Calculated properties

When a surface W atom (bonded to 10 W, and to C of the adsorbate; 0.1 Å above the adsorbate-free surface's top heavy atom; one of 2 alike) beside reacted CO2 (split into CO (on W) and O (on W)) on clean W(110) (coverage 0.88 per nm²) is calculated with PBEsol ΔSCF on r²SCAN+rVV10 geometries (remark: its lab check passed, but had no case like this; other products may be lower), the core-level W 4f7/2 binding energy (from the Fermi level, calibrated to one measured line) is 31.23 eV and the core-level W 4f7/2 binding-energy shift (relative to the substrate's own line) is -0.16 eV.
We ran RPBE ΔSCF on r²SCAN+rVV10 geometries on a W atom (bonded to 6 F, and to O of the surface) of intact adsorbed WF6 on Ir(111) with a quarter monolayer of O adsorbed at fcc hollows in a (2×2) pattern (coverage 0.98 per nm²) (remark: its lab check passed, but had no case like this; partly dissociated, with a bond stretched by over 18%; its calibration, in a metal, may not carry over; a bond of the surface opens; less sure for a transition metal in a compound) and found that its core-level W 4f7/2 binding energy (from the Fermi level, calibrated to one measured line) is 34.55 eV.
When a W atom (bonded to 1 O at 2.27 Å and 10 W at 2.59 to 3.29 Å; in the electrode's outer plane) in a stack of monoclinic HfO2(010) between W(110) electrodes is calculated with r²SCAN ΔSCF (remark: atoms' shifts narrowly missed their lab check; one small model of the interface), the core-level W 4f7/2 binding energy (from the Fermi level, calibrated to one measured line) is 30.75 eV and the core-level W 4f binding-energy shift (relative to the mean line inside the electrode) is -0.28 eV.
We ran r²SCAN ΔSCF on a W atom (bonded to 1 Si at 2.36 Å and 10 W at 2.66 to 3.26 Å; in the electrode's outer plane) in a stack of amorphous SiO2 between W(110) electrodes with 1.8 more O per nm² (remark: atoms' shifts narrowly missed their lab check; one small model of the interface; the stack has a lower, rebuilt form) and found that its core-level W 4f7/2 binding energy (from the Fermi level, calibrated to one measured line) is 30.62 eV and its core-level W 4f binding-energy shift (relative to the mean line inside the electrode) is -0.49 eV.
We ran r²SCAN ΔSCF on r²SCAN+rVV10 geometries on a W atom (in a molecule with no bond to the surface; bonded to 6 C) of intact adsorbed W(CO)6 on amorphous SiO2 with a surface OH density of 4.1 nm⁻² (coverage 0.69 per nm²) (remark: its lab check passed, but had no case like this; one small patch, and a learned potential made the glass; the surface is metastable, as it has a lower form; its calibration, in a metal, may not carry over; less sure for a transition metal in a compound) and found that its core-level W 4f7/2 binding energy (from the vacuum level of the adsorbate-free surface, calibrated to one measured line) is 37.57 eV.
When a W atom (in C12H31N4W; bonded to 4 N, and to O of the surface) of reacted W(NtBu)2(NMe2)2 (turned into C12H31N4W (with H from the slab, on O)) on amorphous Al2O3 with a surface OH density of 7.2 nm⁻² (coverage 0.45 per nm²) is calculated with HSE06 ΔSCF on r²SCAN+rVV10 geometries (remark: its lab check passed, but had no case like this; one small patch, and a learned potential made the glass; the surface is metastable, as it has a lower form; its calibration, in a metal, may not carry over; other products may be lower; less sure for a transition metal in a compound), the core-level W 4f7/2 binding energy (from the vacuum level of the adsorbate-free surface, calibrated to one measured line) is 39.26 eV.
When a W atom (bonded to 5 Cl, and to 3 Ru of the surface) of intact adsorbed WCl5 on clean Ru(0001) (coverage 0.99 per nm²) is calculated with RPBE ΔSCF on r²SCAN+rVV10 geometries (remark: its lab check passed, but had no case like this; its calibration, in a metal, may not carry over; at best metastable, as a reacted form is lower; about the mean of a spin-split line; less sure for a transition metal in a compound), the core-level W 4f7/2 binding energy (from the Fermi level, calibrated to one measured line) is 32.02 eV.
When a W atom (bonded to 6 F, and to O of the surface) of intact adsorbed WF6 on 0.5 ML O(3-fold hollow)/Mo(110)-(2×1) (coverage 0.89 per nm²) is calculated with PBEsol ΔSCF on r²SCAN+rVV10 geometries (remark: its lab check passed, but had no case like this; its calibration, in a metal, may not carry over; less sure for a transition metal in a compound), the core-level W 4f7/2 binding energy (from the Fermi level, calibrated to one measured line) is 34.78 eV.
When a W atom (in F5W; bonded to 5 F, and to Co of the surface) of reacted WF6 (split into F5W (on Co and Si) and F (on Si)) on bare CoSi2(111), ending in a Si-Co-Si trilayer (coverage 0.91 per nm²) is calculated with RPBE ΔSCF on r²SCAN+rVV10 geometries (remark: its lab check passed, but had no case like this; its calibration, in a metal, may not carry over; other products may be lower; less sure for a transition metal in a compound), the core-level W 4f7/2 binding energy (from the Fermi level, calibrated to one measured line) is 33.65 eV.
We ran RPBE ΔSCF on r²SCAN+rVV10 geometries on a W atom (bonded to 6 C, and to 2 Al of the surface) of intact adsorbed W(CO)6 on bare RuAl(110) surface (coverage 1.00 per nm²) (remark: its lab check passed, but had no case like this; its calibration, in a metal, may not carry over; at best metastable, as a reacted form is lower; less sure for a transition metal in a compound) and found that its core-level W 4f7/2 binding energy (from the Fermi level, calibrated to one measured line) is 31.19 eV.
We ran r²SCAN ΔSCF on r²SCAN+rVV10 geometries on a W atom (bonded to 6 F, and to Ni of the surface) of intact adsorbed WF6 on bare NiAl(110) (coverage 1.08 per nm²) (remark: its lab check passed, but had no case like this; partly dissociated, with a bond stretched by over 18%; may be in another magnetic state; its calibration, in a metal, may not carry over; at best metastable, as a reacted form is lower; less sure for a transition metal in a compound) and found that its core-level W 4f7/2 binding energy (from the Fermi level, calibrated to one measured line) is 33.79 eV.